According to CHGNet 0.3.0 (machine-learned potential), chalcopyrite magnesium silicon nitride (space group I-42d) (biaxially strained by -1.2% in the (001) plane) has an atomic volume of 10.7 Å³ per atom.